[HSE06 on r2SCAN geometries] InGaZnO4 (R3m) with Sb on 11.1% of the Zn sites (1.4×10²¹ cm⁻³), crystal with Ga and Zn in separate layers, periodic array of neutral dopants, at the undoped r2SCAN lattice, site symmetry m, no spin-orbit coupling (remark: not checked against measurements; another form is close in energy, and other methods may prefer it): ΔE of the lowest split CBM level (doped minus undoped) = -1.664 eV, lowest-sublevel spectral weight of the split conduction band minimum (CBM) = 32 %, change in energy on doping of the second-lowest level arising from the conduction band edge splitting = 0.336 eV, spectral weight of the second-lowest level formed by splitting of the conduction band edge E_c = 66 %
[rev-vdW-DF2] bare (0001)-oriented cobalt surface, ordered monolayer of the thiol C6H5F9S (R-SH → RS* + ½ H2, R = 1H,1H,2H,2H-perfluorohexyl), 3.17 × 10¹⁴ molecules/cm², 1 per cell: number of gauche defects in the tails = 1 per cell, average number of bonds formed with the substrate = 3 per molecule, mean bonding distance between sulfur in the molecule and cobalt in the surface = 2.23 Å